B3LYP-D3(BJ) run on HF/trifluoroacetic acid at 240 °C and 1500 Pa (remark: the pressure is the additive's, beside 1,000 Pa of HF) finished: helper TS energy on nitride = -0.45 eV, energy of the helper-assisted saddle point on oxide = 0.26 eV